Task: estimate the ωB97M-V/C-PCM//B3LYP-D4 result for the aqueous cleavage of the Ge-Ge bond of GeH2(OH)-GeH3 (a cluster model of germanium) by HF (3 further explicit waters, etchant at 1 mol/L, associative path) (remark: this method missed its lab check; no saddle was found, so a constrained structure stands in for it; in ωB97M-V/SMD it lies below a neighboring minimum, so is no barrier from that side).
Answer: Gibbs energy of the second transition state relative to the separated reactants (Ge-Ge breaks, 25 °C) 152.7 kJ/mol

Q: What does LC-ωPBE-D3(BJ)/SMD//B3LYP-D4 give for the aqueous Si(OSiH$_3$)$_3$-OH + HF + H$_3$O⁺ reaction (Si–O cleavage, SiO$_2$ cluster model) (reactants plus 3 explicit H2O, preformed etchant complex conc. 1 M, associative mechanism) (remark: this method missed its lab check; in ωB97M-V/SMD it lies below a neighboring minimum, so is no barrier from that side)?
A: The Gibbs energy of the second transition state relative to the separated reactants (H transfer, 25 °C) is 45.0 kJ/mol.

Q: What does ωB97M-V/C-PCM//B3LYP-D4 give for the aqueous cleavage of the Si-Ge bond of Si(GeH3)(OH)2-GeH3 (a cluster model of SiGe) by water (helped by ethylenediamine) (3 further explicit waters, etchant at 1 mol/L, associative path) (remark: this method missed its lab check; in ωB97M-V/SMD it lies below a neighboring minimum, so is no barrier from that side)?
A: The Gibbs energy of the second transition state relative to the separated reactants (Si-Ge breaks and H transfer, 25 °C) is 15.9 kJ/mol.

Q: What does ωB97M-V/C-PCM//B3LYP-D4 give for the aqueous cleavage of the Ge-O bond of GeH(GeH3)2-OH (a cluster model of germanium) by HF with H3O⁺ (reactants plus 3 explicit H2O, preformed etchant complex conc. 1 M, associative mechanism) (remark: this method missed its lab check; no saddle was found, so a constrained structure stands in for it)?
A: The Gibbs energy of the second transition state relative to the separated reactants (Ge-O breaks, 25 °C) is 27.5 kJ/mol.

Q: What does r2SCAN-D4/SMD//B3LYP-D4 give for the hydrolysis of a silicon nitride cage cluster (Si$_4$(NH)$_6$, SiF-NH at the reacting corner, H at the others) at that corner's Si–N bond in water with assistance from H$_3$PO$_4$ (associative attack at 1 molar etchant, with 3 more water molecules included explicitly) (remark: this method missed its lab check; in ωB97M-V/SMD it lies below a neighboring minimum, so is no barrier from that side)?
A: The Gibbs energy of the second transition state relative to the separated reactants (H transfer, 25 °C) is -11.8 kJ/mol and the Gibbs energy of the third transition state relative to the separated reactants (H transfer, 25 °C) is -37.4 kJ/mol.

Task: estimate the ωB97M-V/SMD//B3LYP-D4 result for the aqueous cleavage of the Si-Si bond of SiF-Si at a corner of a ten-atom cage cut from silicon and capped with H, as on a (111) face (a cluster model of silicon) by HF (associative attack at 1 molar etchant, with 3 more water molecules included explicitly) (remark: this method missed its lab check; no saddle was found, so a constrained structure stands in for it).
Answer: Gibbs energy of the second transition state relative to the separated reactants (Si-Si breaks, 25 °C) 91.7 kJ/mol

Q: What does DLPNO-CCSD(T)/CBS//B3LYP-D4 plus ωB97M-V/SMD solvation give for the aqueous cleavage of the Si-O bond of Si(CH3)2(OH)-OH (a cluster model of a low-k organosilicate) by HF (3 further explicit waters, etchant at 1 mol/L, associative path) (remark: this method missed its lab check; in ωB97M-V/SMD it lies below a neighboring minimum, so is no barrier from that side)?
A: The Gibbs energy of the second transition state relative to the separated reactants (Si-O breaks and 2 H transfers, 25 °C) is 87.7 kJ/mol.

Q: What does ωB97M-V/SMD//B3LYP-D4 give for the breaking of the Si-O bond in a cluster model of SiO$_2$, Si(OSiH$_3$)(OH)$_2$-OSiH$_3$, on reaction with HF in the aqueous phase (associative attack at 1 molar etchant, with 4 more water molecules included explicitly) (remark: this method missed its lab check; in ωB97M-V/SMD it lies below a neighboring minimum, so is no barrier from that side)?
A: The Gibbs energy of the second transition state relative to the separated reactants (H transfer, 25 °C) is 44.3 kJ/mol and the Gibbs energy of the third transition state relative to the separated reactants (Si-O breaks, 25 °C) is 43.3 kJ/mol.

Task: estimate the r2SCAN-D4/SMD//B3LYP-D4 result for the aqueous cleavage of the Ga-P bond of Ga(OH)2(H2O)-PH2 (a cluster model of GaP) by water (3 further explicit waters, in pure water, hydrolysis) (remark: this method missed its lab check; in ωB97M-V/SMD it lies below a neighboring minimum, so is no barrier from that side; includes the metal's uptake of water; the metal may hold too few waters).
Answer: Gibbs energy of the second transition state relative to the separated reactants (Ga-P breaks, 25 °C) -2.0 kJ/mol

Task: estimate the r2SCAN-D4/SMD//B3LYP-D4 result for the H$_3$PO$_4$-assisted Si(NH$_2$)$_3$-NHSiF$_3$ + H2O reaction (aqueous Si–N cleavage, silicon nitride cluster model) (associative attack at 1 molar etchant, with 3 more water molecules included explicitly) (remark: this method missed its lab check; in ωB97M-V/SMD it lies below a neighboring minimum, so is no barrier from that side).
Answer: Gibbs energy of the second transition state relative to the separated reactants (H transfer, 25 °C) -26.8 kJ/mol, Gibbs energy of the third transition state relative to the separated reactants (2 H transfers, 25 °C) -28.0 kJ/mol, Gibbs energy of the fourth transition state relative to the separated reactants (H transfer, 25 °C) -19.7 kJ/mol and Gibbs energy of the fifth transition state relative to the separated reactants (H transfer, 25 °C) -21.1 kJ/mol

Task: estimate the ωB97M-V/SMD//B3LYP-D4 result for H$_2$SO$_4$-assisted hydrolysis of the Si–O bond in the SiO$_2$ cluster model SiF$_3$-OSiH$_3$ in aqueous solution (reactants plus 3 explicit H2O, preformed etchant complex conc. 1 M, associative mechanism) (remark: this method missed its lab check; in ωB97M-V/SMD it lies below a neighboring minimum, so is no barrier from that side).
Answer: Gibbs energy of the second transition state relative to the separated reactants (H transfer, 25 °C) 33.3 kJ/mol

Task: estimate the r2SCAN-D4/SMD//B3LYP-D4 result for the aqueous cleavage of the Si-N bond of Si(NHSiH3)(OSiH3)(OH)-NHSiH3 (a cluster model of silicon oxynitride) by acid hydrolysis with H3O⁺ (3 further explicit waters, etchant at 1 mol/L, associative path) (remark: this method missed its lab check; in ωB97M-V/SMD it lies below a neighboring minimum, so is no barrier from that side).
Answer: Gibbs energy of the second transition state relative to the separated reactants (H transfer, 25 °C) 32.3 kJ/mol and Gibbs energy of the third transition state relative to the separated reactants (H transfer, 25 °C) 38.8 kJ/mol